First-principles data

r2SCAN meta-GGA gives Mg5Tl3 [Cmmm] a ΔHf of 0.0 eV per atom.

r2SCAN+U gives CaV2O(PO4)2 [Pnma] a shear modulus of 52 GPa and an E-modulus of 132 GPa.